We ran r2SCAN+U on SrGeMoO5 (C2/c) and found that its m_h* (∥ c) is 0.27 m_0 and its hole effective mass along a* is 27 m_0.

When C19H12N2O2S (P-1) is calculated with r2SCAN+rVV10, the effective hole mass 9° away from the [101] direction is 2.7 m_0, the effective hole mass 21° away from the [10−1] direction is 10 m_0 and the effective hole mass at 4 degrees from the direction perpendicular to the a–c plane is 42 m_0.

We ran r2SCAN+rVV10 on La4N2STe2 (C2/m) and found that its m_h at 7° to the (100) plane normal is 0.31 m_0, its hole mass 7° off the c-axis is 0.88 m_0 and its hole effective mass along [010] is 4.7 m_0.

We ran r2SCAN+rVV10 on Cl4InK2Tl (P2/m) and found that its hole mass 3° off the c-axis is 4.2 m_0, its hole effective mass along [010] is 7.3 m_0 and its m_h at 3° to the (100) plane normal is 13 m_0.

When HgZnO2 (R-3m) is calculated with DFT-r2SCAN, the basal-plane hole effective mass is 1.5 m_0 and the m_h* (∥ c) is 1.0 m_0.

We ran DFT-r2SCAN on Na3B5O9·H2O (Pca2_1) and found that its m_h* along a is 1.5 m_0, its hole effective mass along [010] is 3.5 m_0 and its m_h* (∥ c) is 48 m_0.

We ran r2SCAN+rVV10 on As2MgPb2 (Cmc2_1) and found that its m_h* (∥ c) is 0.21 m_0, its m_h* along a is 0.43 m_0 and its hole effective mass along [010] is 0.71 m_0.

When HfS5Y2 (Cmcm) is calculated with r2SCAN+rVV10, the m_h* (∥ c) is 0.32 m_0, the hole effective mass along [010] is 1.4 m_0 and the m_h* along a is 7.7 m_0.

When C4H12GaNO (P2_1/c) is calculated with r2SCAN+rVV10, the hole effective mass along [010] is 49 m_0.

When CuSeO3·2H2O (P2_12_12_1) is calculated with DFT-r2SCAN, the m_h* (∥ c) is 5.8 m_0, the m_h* along a is 34 m_0 and the hole effective mass along [010] is 43 m_0.

We ran DFT-r2SCAN on O15RaSr4Ti5 (P4/mmm) and found that its basal-plane hole effective mass is 2.1 m_0 and its m_h* (∥ c) is 2.6 m_0.

When Cs2CdBr2Cl2 (I4/mmm) is calculated with r2SCAN+rVV10, the basal-plane hole effective mass is 2.8 m_0 and the m_h* (∥ c) is 11 m_0.

We ran r2SCAN+U on CrMnNbO6 (P4_2nm) and found that its basal-plane hole effective mass is 4.3 m_0.

We ran r2SCAN+rVV10 on C18H7F5 (C2/c) and found that its hole mass 9° off the c-axis is 23 m_0.

When CeLi8Se6 (R-3) is calculated with DFT-r2SCAN, the basal-plane hole effective mass is 2.7 m_0 and the m_h* (∥ c) is 2.3 m_0.

When RbMg2TlBi2 (P4mm) is calculated with r2SCAN+rVV10, the basal-plane hole effective mass is 0.30 m_0 and the m_h* (∥ c) is 0.90 m_0.

We ran r2SCAN+U on BiFeMnO6Sr (R3) and found that its basal-plane hole effective mass is 1.4 m_0 and its m_h* (∥ c) is 1.5 m_0.

When α-strontium bromide is calculated with r2SCAN+rVV10, the basal-plane hole effective mass is 7.7 m_0 and the m_h* (∥ c) is 0.68 m_0.

We ran DFT-r2SCAN on CCl14Zr6 (Cmce) and found that its m_h* along a is 1.7 m_0, its m_h* (∥ c) is 2.2 m_0 and its hole effective mass along [010] is 14 m_0.

We ran r2SCAN+rVV10 on I7N2NaNd4 (Pna2_1) and found that its m_h* (∥ c) is 0.42 m_0, its hole effective mass along [010] is 1.6 m_0 and its m_h* along a is 3.5 m_0.

We ran DFT-r2SCAN on Rb3Ga2F9 (P63/mmc) and found that its basal-plane hole effective mass is 9.0 m_0.

We ran r2SCAN+rVV10 on AuNaSe3U (Cmcm) and found that its m_h* along a is 1.1 m_0 and its m_h* (∥ c) is 2.4 m_0.

We ran DFT-r2SCAN on In2O7Zn4 (P6_3/mmc) and found that its basal-plane hole effective mass is 2.5 m_0.

When F8Fe5O4 (Cmmm) is calculated with r2SCAN+U, the m_h* along a is 0.67 m_0, the hole effective mass along [010] is 3.5 m_0 and the m_h* (∥ c) is 8.0 m_0.

We ran r2SCAN+rVV10 on HLi3O4Te (P2_1/m) and found that its valence-band hole effective mass at an angle of 16° to the reciprocal axis c* is 1.6 m_0, its hole effective mass along [010] is 3.3 m_0 and its effective hole mass along a direction 16° from the a axis is 9.4 m_0.

We ran r2SCAN+U on F6HgNiZn (P-31c) and found that its basal-plane hole effective mass is 7.5 m_0 and its m_h* (∥ c) is 7.1 m_0.

We ran r2SCAN+rVV10 on CaSc2Te4 (Imma) and found that its hole effective mass along [010] is 0.39 m_0, its m_h* (∥ c) is 0.52 m_0 and its m_h* along a is 0.60 m_0.

When Ag3HfF7 (Cm) is calculated with DFT-r2SCAN, the effective hole mass along a direction 4° from the a axis is 4.5 m_0.

We ran DFT-r2SCAN on K3La3O8Zr (R-3m) and found that its basal-plane hole effective mass is 1.4 m_0 and its m_h* (∥ c) is 8.1 m_0.

We ran DFT-r2SCAN on Li2Nb4O13Sr2 (I4/mmm) and found that its basal-plane hole effective mass is 2.5 m_0 and its m_h* (∥ c) is 24 m_0.

When Se4SnZr (Cmc2_1) is calculated with r2SCAN+rVV10, the m_h* (∥ c) is 0.23 m_0, the hole effective mass along [010] is 0.96 m_0 and the m_h* along a is 1.3 m_0.

We ran DFT-r2SCAN on TaSbO4 (Pnna) and found that its m_h* (∥ c) is 2.8 m_0, its hole effective mass along [010] is 3.0 m_0 and its m_h* along a is 3.2 m_0.